## rhombohedral AsO<sub>6</sub>PSc<sub>2</sub> [R3m, no. 160]
LDA results
conduction-band effective mass: 1.52 m₀

## orthorhombic GaMg<sub>2</sub>N<sub>4</sub>P [Pmn2<sub>1</sub>, no. 31]
r²SCAN results
conduction-band effective mass: 0.32 m₀

## KSrRhH6 [F-43m]
r²SCAN results
conduction-band effective mass: 0.60 m₀

## rhombohedral CuK<sub>2</sub>P<sub>2</sub>Rb<sub>3</sub> [R-3m, no. 166]
GAM results
conduction-band effective mass: 0.21 m₀

## orthorhombic GeTe<sub>4</sub>Ti [Cmc2<sub>1</sub>, no. 36], freestanding sheet, 2 layers
r2SCAN+D3(BJ) results
conduction-band effective mass: 0.50 m₀

## monoclinic Br<sub>2</sub>CdO<sub>2</sub>Sn<sub>2</sub> [C2/m, no. 12]
LDA results
conduction-band effective mass: 0.43 m₀

## monoclinic CaClO [C2/m, no. 12]
HSE06+D3 results
conduction-band effective mass: 1.20 m₀

## rhombohedral AgBC<sub>4</sub>N<sub>3</sub>P [R3m, no. 160]
PBEsol results
remark: doubtful
conduction-band effective mass: 3.24 m₀

## tetragonal KLiTe [P4/nmm, no. 129]
optB88-vdW results
conduction-band effective mass: 0.22 m₀

## rhombohedral BiCsSSe [R3m, no. 160]
r2SCAN+rVV10 results
conduction-band effective mass: 0.22 m₀

## Ag4Al3GaSe8 [P1]
r2SCAN+SOC results
conduction-band effective mass: 0.15 m₀

## orthorhombic Al<sub>2</sub>In<sub>2</sub>PSb<sub>3</sub> [Cmm2, no. 35]
PBEsol results
remark: doubtful: the gap is so narrow that the bands may be inverted
conduction-band effective mass: 0.16 m₀

## monoclinic BrRhTe [C2/m, no. 12], freestanding sheet, 2 layers
TASK results
conduction-band effective mass: 0.38 m₀

## triclinic As<sub>4</sub>S<sub>4</sub>SiSn<sub>3</sub> [P1, no. 1]
r2SCAN+D3(BJ) results
conduction-band effective mass: 0.47 m₀

## rhombohedral GeI<sub>2</sub> [R-3m, no. 166], freestanding sheet, 2 layers
rVV10 results
conduction-band effective mass: 0.22 m₀

## monoclinic HgMg<sub>2</sub>Te<sub>4</sub>Zn [Pm, no. 6]
HSE06 results
conduction-band effective mass: 0.14 m₀

## pseudobrookite O<sub>5</sub>Sc<sub>2</sub>Ti
r2SCAN+D3(BJ) results
conduction-band effective mass: 3.25 m₀

## ScSeS [P-1]
PBEsol results
remark: doubtful
conduction-band effective mass: 0.24 m₀

## tetragonal AlGa<sub>2</sub>NP<sub>2</sub> [I-4m2, no. 119]
PBEsol results
conduction-band effective mass: 0.15 m₀

## monoclinic GaO<sub>4</sub>V [P2/c, no. 13]
r²SCAN results
conduction-band effective mass: 1.72 m₀

## Cs2CoSeSF [P3m1]
r²SCAN results
remark: doubtful: a label or description may not fit the structure that was computed
conduction-band effective mass: 0.92 m₀

## tetragonal As<sub>2</sub>Ba<sub>4</sub>Cs<sub>3</sub>RbSb<sub>2</sub> [I4mm, no. 107]
PBEsol results
conduction-band effective mass: 0.27 m₀

## GaAl4PSb4 [Imm2]
r2SCAN+SOC results
conduction-band effective mass: 0.16 m₀

## tetragonal OTeZr [P4/nmm, no. 129], freestanding sheet, 2 layers
HISS+SOC results
conduction-band effective mass: 0.93 m₀